When CuAl4 (C2/m) (P = 10 GPa) is calculated with LDA, the density of states within about 0.2 eV of the Fermi level is 0.341 states/eV per atom.